Task: estimate the r2SCAN result for In5P3S3 [Pmm2, orthorhombic].
Answer: position of the strongest Raman peak above 50 cm⁻¹ 96 cm⁻¹, dS/dΩ of the strongest Raman line with ω > 50 cm⁻¹ 1979.5 10⁻⁹ per cm and steradian, Raman efficiency summed over all non-longitudinal modes above 50 cm⁻¹ 4646.9 10⁻⁹ per cm and steradian, area fraction of the strongest peak in the Raman spectrum 43 % and maximum phonon frequency ω_max at the Gamma point (no NAC) 370 cm⁻¹

Q: What does r2SCAN give for anti-K2NiF4-type K4OBr2?
A: The position of the strongest Raman peak above 50 cm⁻¹ is 165 cm⁻¹, the dS/dΩ of the strongest Raman line with ω > 50 cm⁻¹ is 81.8 10⁻⁹ per cm and steradian, the Raman efficiency summed over all non-longitudinal modes above 50 cm⁻¹ is 86.0 10⁻⁹ per cm and steradian, the area fraction of the strongest peak in the Raman spectrum is 95 % and the maximum phonon frequency ω_max at the Gamma point (no NAC) is 288 cm⁻¹.

Task: estimate the r2SCAN result for CaZr5O11 [Cmcm, orthorhombic] (remark: with a line 97% as strong at 172 cm⁻¹).
Answer: position of the strongest Raman peak above 50 cm⁻¹ 619 cm⁻¹

Q: What does r2SCAN give for ZrSiO4 [I4_1/amd, tetragonal] (remark: with a line 79% as strong at 347 cm⁻¹)?
A: The position of the strongest Raman peak above 50 cm⁻¹ is 1011 cm⁻¹.